Computed values

Task: estimate the PBE0-D3(BJ)//ωB97X-D3(BJ) result for gaseous FeO⁻ (quartet, anion of: iron monoxide).
Answer: sextet–quartet electronic energy gap, E(sextet) − E(quartet) 0.06 eV

Task: estimate the rev-vdW-DF2 result for the reaction MoO2Cl2(g) + 3/2 N2H4(g) → Mo(s) + 3/2 N2(g) + 2 HCl(g) + 2 H2O(g) (remark: this method missed its lab check, putting depositions too far uphill).
Answer: reaction energy (electronic) 0.19 eV, free energy of reaction, ΔG_r, at 200 °C and a partial pressure of 1 bar for each gas -2.10 eV, free energy of reaction, ΔG_r, at 300 °C and a partial pressure of 1 bar for each gas -2.50 eV and free energy of reaction, ΔG_r, at 400 °C and a partial pressure of 1 bar for each gas -2.91 eV

Task: estimate the r2SCAN+rVV10 with spin–orbit coupling result for Re on W's site beside O on Se's site in free-standing monolayer 2H-WSe2 (remark: such values missed their lab check).
Answer: (+/0) defect level above the top of the valence band 0.64 eV, (+/0) defect level below the bottom of the conduction band 0.78 eV, CTL (+1/0) w.r.t. vacuum -4.45 eV, (0/-) defect level above the top of the valence band 1.50 eV, (0/-) defect level below the bottom of the conduction band -0.09 eV and CTL (0/-1) w.r.t. vacuum -3.58 eV

Task: estimate the harmonic transition-state theory on RPBE//rev-vdW-DF2 result for the decomposition of adsorbed Al(acac)I to adsorbed Al(acac) and an adsorbed iodine atom on the Al/Ni-terminated (110) surface of NiAl (acac: acetylacetonate) (remark: the saddle has no imaginary mode on a rigid slab; an earlier saddle may be higher).
Answer: decadic logarithm of the forward rate coefficient in s⁻¹ at 200 °C 11.5, decadic logarithm of the forward rate coefficient in s⁻¹ at 300 °C 11.7, decadic logarithm of the forward rate coefficient in s⁻¹ at 400 °C 11.8 and log10 of the reverse rate constant in s⁻¹ at 300 °C, per site at unit coverages 11.2

Q: What does ωB97M-V without VV10//ωB97X-D3(BJ) give for gaseous BeO (name: beryllium monoxide) (remark: not checked against measurements)?
A: The static electronic polarizability (α_xx + α_yy + α_zz)/3 is 3.97 Å³.

Q: What does DFT-r2SCAN give for an N dangling bond (backed by two Si) near the interface of Si3N4 on Si(001) (0.5 Å into the amorphous Si3N4 from interface 2, total charge 0, reaction: N• + H2 → N-H + H) (remark: one path at one site in one model; the released atom ends up bonded, not free; a carrier stays in the bands, so the reacting atoms have another charge; not checked against measurements)?
A: The activation barrier in the forward direction is 0.25 eV, the energy of the transition state relative to the final state is 1.67 eV and the total-energy change from initial to final state is -1.41 eV.

Q: What does PBEsol ΔSCF on r2SCAN+rVV10 geometries give for a Cl atom (bonded to Mo, and to Hf of the surface) of intact adsorbed MoO2Cl2 on bare monoclinic-phase HfO2 (001) substrate (adsorbed at a surface density of 0.95 × 10¹⁴ per cm²) (remark: not checked against measurements; the surface is metastable, as it has a lower form; partly dissociated, with a bond stretched by over 18%; at best metastable, as a reacted form is lower; a bond of the surface opens)?
A: The Cl 2p3/2 core-electron binding energy shift (ΔCEBE) relative to Cl bound to Mo in an isolated MoO2Cl2 molecule is -2.67 eV.

Task: estimate the optB88-vdW//rev-vdW-DF2 result for the elementary step CH3OH* → CH3* + OH* on TiN(100) with mixed N/Ti termination (remark: the same calculation in rev-vdW-DF2 missed its lab check).
Answer: forward activation barrier from the adsorbed reactant 1.18 eV and transition-state energy referenced to the vapor-phase reactant 0.39 eV

Task: estimate the DD-RSH-CAM result for a Fe_i center in α-aluminum(III) oxide (No. 167) (remark: a lower state may be missing; a charge may not be stable; the carriers may be the host's own; this method missed its lab check).
Answer: most positive thermodynamically stable charge state 5 e

Task: estimate the DFT-PBEsol result for a single Pt adatom on one layer of pseudomorphic Pt on Ir(111) (remark: the same calculation in r2SCAN+rVV10 missed its lab check on metal adatoms; the added element's arrangement is assumed).
Answer: adatom adsorption energy, E_ads = E(slab+atom) − E(slab) − E(atom) -4.744 eV

Q: What does LAK on r2SCAN geometries give for an O atom (bonded to 2 Ga and 1 Zn; 3.67 Å from the defect) at interstitial H (charge -1; as a hydroxyl; nearest metals Ga at 2.3 Å, Zn at 2.5 Å, Ga at 2.8 Å, Zn at 2.8 Å and Ga at 2.9 Å) in amorphous mixed oxide of indium, gallium and zinc in the atomic proportions 1:3:2 (remark: such values missed their lab check; a learned potential made the glass; metals trap two of the electrons, and in HSE06 such forms are almost never as stable as charge +1)?
A: The oxygen-17 quadrupolar coupling C_Q is 4.48 MHz.

Task: estimate the DLPNO-CCSD(T)/CBS//B3LYP-D4 plus ωB97M-V/SMD solvation result for the aqueous cleavage of the Al-O bond of Al(OH)2(H2O)-OAl(OH)2(H2O) (a cluster model of Al2O3) by water (3 further explicit waters, in pure water, hydrolysis) (remark: this method missed its lab check; includes the metal's uptake of water; the metal may hold too few waters; forms with a further bridge, which can be much lower, were left out).
Answer: Gibbs free energy of the reactant complex relative to the separated reactants at 25 °C -7.3 kJ/mol, free energy change from the separate reactants to the Al-O bond-breaking transition state at 25 °C 31.1 kJ/mol and Gibbs free energy change from the separated reactants to the product complex at 25 °C 9.8 kJ/mol

Q: What does binary-encounter-Bethe (BEB) theory on Hartree-Fock orbitals with an ωB97M-V threshold give for gaseous BCl(PH3) (name: chloro(phosphine)boron) (remark: not checked against measurements; a ground state's spin is unsure)?
A: The Maxwellian electron-impact ionization rate coefficient at T_e = 2 eV is 3.7e-16 m³/s, the Maxwellian electron-impact ionization rate coefficient at T_e = 3 eV is 2.7e-15 m³/s, the Maxwellian electron-impact ionization rate coefficient at T_e = 5 eV is 1.6e-14 m³/s and the Maxwellian electron-impact ionization rate coefficient at T_e = 10 eV is 7.8e-14 m³/s.

Q: What does rev-vdW-DF2 on r2SCAN+rVV10 geometries give for one CO molecule in a-SiCN:H (21 at.% H, Si46N32C26H28) (remark: not checked against measurements; the glass is a bond-switching model; for the intact gas, which may also react with the glass; may be too low, as a cell with no path isn't counted; in some cells the gas reacts beyond the saddle, or counted from a lower form of the glass)?
A: The overall diffusion barrier along the optimal minimum-energy path (MEP) through the glass, referenced to the lowest-energy site (3-cell median) is 1.82 eV.

Task: estimate the rev-vdW-DF2 result for H loss from CH3C(CH3)NH* to give CH3C(CH3)N* and H* on the N-terminated (10-11) facet of epsilon-TaN.
Answer: transition-state N–H bond length for the bond being broken 1.40 Å, absolute value of the transition-state imaginary frequency, frozen slab 1393 1/cm, net adsorbate charge at the transition state from Bader analysis -1.08 e and ZPE correction to E_a,fwd -0.14 eV

Task: estimate the r2SCAN with half a core hole result for an O atom (neighbours Ga at 1.81 Å (which has 4 O), Zn at 2.01 Å (4 O), In at 2.13 Å (5 O); 2.88 Å from the defect) at an O vacancy (charge 0; the missing O was bonded to 1 In and 2 Ga; nearest metals Ga at 1.5 Å, Ga at 1.7 Å, In at 2.4 Å, In at 3.2 Å and Ga at 3.6 Å) in InGaZnO4 quenched into the amorphous state at 3 K ps⁻¹ (1 eV broadening applied, energy calibrant: measured ZnO peak) (remark: such values missed their lab check; a learned potential made the glass).
Answer: photon energy at which the O K-edge absorption cross section first reaches 0.25 Mb 531.79 eV, intensity-weighted mean energy of the O K-edge absorption (528–548 eV) 538.73 eV, location of the 1st of 3 maxima in the O K-edge absorption cross-section 535.0 eV, E_peak (O K-edge XAS, 2nd of 3 peaks) 537.7 eV and energy of the 3rd of 3 peaks in the O K-edge XAS spectrum 546.5 eV